Calculated properties

ordered Mg$_{0.25}$Zn$_{0.75}$Se [P-43m], As dopant on a Se site, alloy with ordered site occupancies; r2SCAN (remark: the spin is unsure); number of unpaired electrons (q = +2): 1; number of unpaired electrons (q = 0): 1; number of unpaired electrons (q = -1): 0.0; m$_{loc}$(As), q = +2, PAW-sphere projection: 0.30 Bohr magnetons; m$_{loc}$(As), q = 0, PAW-sphere projection: 0.30 Bohr magnetons
amorphous 3:2:1 indium-gallium-zinc oxide, Zn atom (bonded to 4 O; 3.49 Å from the defect) at interstitial H (charge +1; as a hydroxyl; nearest metals Ga at 2.4 Å, Zn at 2.5 Å, Ga at 2.8 Å, Zn at 2.9 Å and Ga at 3.1 Å); r2SCAN (remark: not checked against measurements; a learned potential made the glass; without the cell's charged background, about 0.2 eV higher per unit of positive charge; with the core hole its sign may differ); Zn 1s binding energy shift without final-state effects, relative to the Zn average in the defect-free film: 0.12 eV; initial-state contribution to the Zn 1s binding energy shift, referenced to the same atom with no defect present: -0.01 eV
a Si vacancy with added 3 H near the interface of HfO2/SiO2 on Si(001), 3.0 Å into the Si from interface 1, the upper (001) face of Si against SiO2; r2SCAN (remark: one site in one model; shallow levels aren't counted); most stable defect charge state with the Fermi energy at the top of the silicon valence band: 1 e; q(E$_F$ = E$_C$), Si: -1 e
bare Pd(111) slab, surface Pd atom (bonded to H and 9 Pd, and to 2 B of the adsorbate; 0.1 Å above the adsorbate-free surface's top heavy atom) beside reacted B2H6 (split into B2H5 (on Pd) and H (on Pd)), adsorbed at an areal density of 0.95/nm²; r2SCAN on r2SCAN+rVV10 geometries (remark: other products may be lower); Pd Bader charge (ground state): -0.07 e; net Bader charge of the core-ionized palladium atom, core-hole charge included: 0.13 e
gaseous GaH(OiPr), name: hydrido(isopropoxo)gallium; binary-encounter-Bethe (BEB) theory on G0W0 levels//ωB97X-D3(BJ) (remark: not checked against measurements); total EI cross section (50 eV): 13.3 Å²; total EI cross section (70 eV): 14.2 Å²; total EI cross section (100 eV): 13.9 Å²; total EI cross section (200 eV): 11.3 Å²; total EI cross section (500 eV): 6.94 Å²; total EI cross section (1000 eV): 4.32 Å²
decomposition of surface-bound H$_2$O to surface-bound OH and H on Rh(111) with 3.0 coadsorbed CH$_2$CHCH$_2$ per nm², slab cell with a surface area of 1.01 nm²; optB88-vdW//rev-vdW-DF2 (remark: the same calculation in rev-vdW-DF2 missed its lab check on clean surfaces' barriers; it binds differently on the clean surface); transition-state energy relative to that on the clean surface, both referenced to the gas phase: -0.05 eV
germanium, substitutional Cu, at the measured lattice, charge 0, spin 1/2, about Cs symmetry, nucleus: Ge with 4 Ge at 2.45 to 2.46 Å, 3.99 Å from the atom with the most spin, mean of 2 alike; r2SCAN on HSE06 geometries (remark: probably depends on the cell's size; sensitive to the k-mesh; rough, as it's sensitive to the k-mesh; the isotropic part lacks core polarization); ⁷³Ge Fermi contact hyperfine interaction: -6.54 MHz; anisotropic ⁷³Ge hyperfine coupling constant b (A∥ = a + 2b): -2.26 MHz
Co(CO)$_4$ adsorbed on (110)-oriented, Al/Co-terminated CoAl after prior adsorption of 4.4 CH$_3$ per nm², slab cell with a surface area of 0.91 nm²; RPBE//rev-vdW-DF2 (remark: the same calculation in rev-vdW-DF2 missed its lab check on clean surfaces; the layer rearranges into a higher form than its reference, and a lower one may exist; a pose with a barely broken bond is lower; an adsorbed state may be short-lived; it may split as it lands); surface binding energy of the adsorbate, E$_b$ (negative if bound): -1.50 eV; shift in adsorption energy vs. the clean surface (positive if weaker): 0.91 eV